First-principles data

RuNiLaBaO6 (I-4) by r2SCAN+U shifted to the HSE06 gap → calculated onset above band gap 0.08 eV, onset of direct absorption at 10 per μm 2.89 eV, direct absorption at 589 nm 0.00 per μm, efficiency of an ideal solar cell 0.5 μm thick by direct absorption 9.4 %